Calculated properties

formula  space group  method  density [g/cm³]  energy above competing phases [meV/atom]  cohesive energy [eV/atom]  states at Fermi level [per eV per atom]
AgAu<sub>4</sub>Zn<sub>2</sub>Al  P4/mmm  r²SCAN+rVV10  13.70  24  3.40  0.25